First-principles data

formula  system  functional  remark  isotropic ¹¹⁵In hyperfine coupling [MHz]  principal ¹¹⁵In hyperfine value (smallest in size) [MHz]  principal ¹¹⁵In hyperfine value (middle in size) [MHz]  principal ¹¹⁵In hyperfine value (largest in size) [MHz]
amorphous InGaZnO4  In atom (neighbours O at 2.11, 2.14, 2.23, 2.24, 2.28 and 2.35 Å; nearest metal Ga at 3.03 Å; 5.74 Å from the defect) at an O vacancy with one H 2.5 Å away (charge 0; as H on metal; the missing O was bonded to 2 In and 2 Zn; the metals nearest to the vacant site are In at 2.3 Å, Zn at 2.4 Å, Zn at 2.4 Å, In at 2.8 Å and Zn at 2.9 Å)  LAK on r²SCAN geometries  not checked against measurements; a learned potential made the glass; it may ionize in a larger cell; the isotropic part lacks core polarization; this form is never the stable one in HSE06  199  195  195  208